Q: What does r²SCAN+rVV10 give for Co2TaTe2 in Pnma?
A: The net magnetization is 0.0 Bohr magnetons per atom.

Task: estimate the r2SCAN result for Lu5ScAl6O18 in Pmc21.
Answer: formation enthalpy -3.6 eV/atom